Calculated properties

YLaO₃ (P3m1)
functional: rev-vdW-DF2
calculated energy band gap: 3.96 eV

Al₃TiO₆ (R3)
functional: GGA-PBE
remark: doubtful
N(E) within ~0.4 eV of E_F: 0.326 states/eV per atom
near-E_F spin polarization: 98.64 %

BiSbSTe₂ (C2/m), ultrathin sheet, number of layers: 1
functional: PBE+D3(BJ)
CBM depth below vacuum: 4.30 eV

Sb₂Te₃ (Pnma), ultrathin sheet, 2-layer
functional: PBE+D4
VBM depth below vacuum: 4.58 eV

ordered TiSeS₀.₅Te₀.₅ (P3m1)
functional: LDA
cell volume per atom: 21.3 Å³ per atom

zinc-blende SiGe (F-43m), (110) surface, 9.9 Å film, hydrogen-capped
functional: r²SCAN
CBM depth below vacuum: 3.35 eV

AlGaNAs (P3m1), neutral antisite Al on the Ga sublattice, supercell size: 36 atoms, reference: pure elements
functional: PBE+D3(BJ)
remark: doubtful: it includes the strain energy of another functional's geometry
ΔE_f: -1.12 eV

ScIrAs (P-62m), S substituting for As (next to 6 Ir and 3 Sc), 16.7% S
functional: r²SCAN
a-axis length: 6.466 angstrom
c-axis lattice parameter: 4.049 angstrom
mean distance between the dopant and its 9 nearest neighbours: 2.621 angstrom
relative change in mean atomic volume: 0.168 %

ReCrO₆ (P2₁/m)
functional: r²SCAN+rVV10
remark: doubtful
N(E) within ~0.4 eV of E_F: 0.247 states/eV per atom

TaSeS, ultrathin sheet
functional: GGA-PBE
remark: doubtful: the cell and its end members may not have kept one structure
mixing energy relative to isostructural TaS₂ and TaSe₂ sheets: -5.233 meV per atom

Mo₂W (Fmmm)
functional: GGA-PBE
N(E) within ~0.2 eV of E_F: 0.582 states/eV per atom
average Fermi velocity: 7.094 10⁵ m/s

PbCdNa₂ (F-43m), (1 1 0) face, 5.3 Å thin film
functional: PET-OMat-S (machine-learned potential)
surface formation energy: 0.24 J m-2

ordered Ge₀.₂₅Si₀.₇₅ (Pmn2₁), (1 0 0) face, d_slab = 5.9 Å, hydrogen termination
functional: HSE06@PBE
VBM depth below vacuum: 5.53 eV

NiMn₂O₃ (P-3m1)
functional: HSE
calculated largest eigenvalue gap in the neighborhood of the Fermi level: 2.921 eV
calculated energy gap between occupied and unoccupied states: 2.921 eV
highest spin moment of any atom: 4.208 μ_B

NiSi2 (Fm-3m), (111) surface, 6.2 Å film
functional: GGA-PBEsol
mean nearest-neighbour distance: 2.305 angstrom
height difference between the highest and lowest nuclei in the film: 4.386 angstrom
minimum nearest-neighbour distance: 2.303 angstrom

ordered ZrPtGe₀.₅Si₀.₅ (R3m), (11-20) face, 6.5 Å thin film
functional: GGA-PBE
mean nearest-neighbour distance: 2.574 angstrom
height difference between the highest and lowest nuclei in the film: 4.557 angstrom
minimum nearest-neighbour distance: 2.470 angstrom

ordered In₀.₆Al₀.₄P₀.₂As₀.₈ (Cm), Sn incorporated on the As sublattice (site 1 of 4), substitution level 1/12
functional: r²SCAN
a-axis length: 7.260 angstrom
b lattice parameter: 4.192 angstrom
c-axis lattice parameter: 17.32 angstrom
mean distance between the dopant and its 4 nearest neighbours: 2.643 angstrom
relative change in mean atomic volume: 1.874 %

ZrSiO4 (I41/amd)
functional: LDA
a-axis length: 6.571 angstrom
c-axis lattice parameter: 5.956 angstrom
mass per unit volume: 4.735 g cm⁻³
mean nearest-neighbour distance: 1.706 angstrom
minimum nearest-neighbour distance: 1.625 angstrom
experiment: a = 6.61, c = 5.98 Å (zircon), density = 4.7 g/cm³ (zircon, mineral)

Ta2NbN3 (P-6)
functional: rev-vdW-DF2
remark: doubtful
N(E) within ~0.4 eV of E_F: 0.154 states/eV per atom

monoclinic InSe (C2/m), ultrathin sheet, number of layers: 1
functional: PBE+D3(BJ)
enthalpy of formation: -0.32 eV per atom

MoGeSi (I4mm), (110) surface, 4.6 Å film
functional: GGA-PBE
N(E) within ~0.2 eV of E_F: 0.747 states/eV per atom

3R-MoS₂
functional: r²SCAN+D3(BJ)
a-axis length: 3.171 angstrom
c-axis lattice parameter: 18.41 angstrom
experiment: a = 3.16, c = 18.33 Å (3R)

Al₃CuNiPt (P4mm)
functional: r²SCAN
a-axis length: 2.987 angstrom
c-axis lattice parameter: 8.759 angstrom
mass per unit volume: 8.463 g cm⁻³
mean nearest-neighbour distance: 2.546 angstrom
minimum nearest-neighbour distance: 2.501 angstrom

ordered Mg₀.₂Zn₀.₈O (R3m)
functional: SevenNet-0+D3(BJ) (machine-learned potential)
Voigt–Reuss–Hill shear modulus: 37.17 GPa
VRH Young's modulus: 102.0 GPa
second-order elastic constant C11: 202.1 GPa
second-order elastic constant C12: 106.4 GPa
second-order elastic constant C13: 90.34 GPa
second-order elastic constant C33: 215.0 GPa